Computed values

r²SCAN+rVV10 with HSE06 band edges gives Cu on Cd's site in Cu2CdGeTe4 (I-42m) (in the growth that favours it most) a formation energy with Fermi level in mid gap of 0.11 eV.
HSE gives GeO8P2Pb(100) (C2/c) (outermost layer half a layer of Pb, subsurface O, from the bulk band edges) an ionization potential of 6.9 eV.
r²SCAN+rVV10 gives the neutral Bi vacancy in Bi2O4Sr (C2/m) (under Bi-rich conditions, 4i site with fractional coordinates 0.1, 0, 0.81) a formation energy of 5.1 eV.
r²SCAN predicts that Mg4NiPt3(001) (I4/mmm) (outermost layer NiPt, subsurface 2 Mg and, on the other side, outermost layer 2 Mg, subsurface 2 Pt) has a mean surface energy of 1.85 J/m² and a mean tensile surface stress averaged over directions of 0.6 N/m.
r²SCAN gives Al and Ru on each other's sites in B2 AlRu (Pm-3m) (charge: 0) an energy to exchange two nearby atoms of 2.05 eV.
r²SCAN with HSE06 band edges predicts that Co on the Mg site in cubic double perovskite Ba2MgO6W (remark: further charges may be stable) has a unpaired electrons (charge +3) of 2, a unpaired electrons (charge +1) of 4, a unpaired electrons (charge 0) of 3 and a unpaired electrons (charge -1) of 2.
r²SCAN gives antiperovskite CFe3Sn(110) (outermost layer half a layer of Fe, subsurface FeSnC) a surface energy of 1.5 J/m2.
r²SCAN+rVV10 predicts that AgAlCdTe3(010) (Cm) (outermost layer AgAlCdTe3, subsurface AgAlCdTe3) has a surface energy of 0.4 J/m2.
r²SCAN with HSE06 band edges predicts that Mg on Y's site in NaYRuH6 (F-43m) (remark: further charges may be stable) has a unpaired electrons (charge +3) of 0.00, a unpaired electrons (charge +2) of 1, a unpaired electrons (charge +1) of 0.00 and a unpaired electrons (charge -1) of 0.00.
r²SCAN+rVV10 gives As2BaIn2(210) (P2/m) (outermost layer In, subsurface 2 In, from the bulk band edges) an electron affinity of 3.1 eV.
HSE gives interstitial H paired with the O vacancy in wurtzite BeO (P6_3mc) a binding energy (positive if they attract) (v_O(+2) + H_i(+1) → v_O–H_i(+3)) of -1.13 eV, a binding energy (positive if they attract) (v_O(0) + H_i(-1) → v_O–H_i(-1)) of 0.73 eV and a binding energy (positive if they attract) (v_O(-2) + H_i(-1) → v_O–H_i(-3)) of 0.75 eV.
r²SCAN with HSE06 band edges gives interstitial Bi in Sr2Bi2O7 (Imma) (remark: further charges may be stable) an emission width at 300 K (electron capture at charge +5) of 0.34 eV.